Simulation summary

With ωB97X-D3(BJ), we obtain for the gas-phase ligand exchange Ta(CH3O)5 + SiH3N(CH3)2 → Ta(N(CH3)2)(CH3O)4 + SiH3OCH3 a length of the newly formed Ta–N bond in the first product of 1.99 Å, a Mayer bond order (MBO) of the newly formed Ta–N bond in the first product of 1.14, a Hirshfeld charge of Ta in the first product of 0.84 e, a length of the newly formed Si–O bond in the second product of 1.65 Å, a Mayer bond order (MBO) of the newly formed Si–O bond in the second product of 1.13 and a charge on the silicon centre in the second product by Hirshfeld partitioning of 0.38 e.